Computed values

compound; case; functional; remark; reaction energy, ΔE [eV]
regular Ga-O bond near the interface of amorphous Al2O3 on β-Ga2O3(-201); 1.8 Å into the β-Ga2O3 from interface 1, total charge 0, reaction: Ga-O + H2 → Ga-H + H-O; HSE06; "one path at one site in one model; the reactants have a lower arrangement; the products have a lower arrangement; not checked against measurements"; 0.91
a regular O atom near the interface of amorphous SiO2 on amorphous InGaZnO4; 1.5 Å into the amorphous SiO2 from interface 2, total charge +1, reaction: among the atoms of O-H, a step that breaks Ga-O, Zn-O, Zn-O and O-H and forms Ga-O and O-H; HISS; "one path at one site in one model; an end point may not be fully relaxed; the path dips below its start; not checked against measurements"; 0.12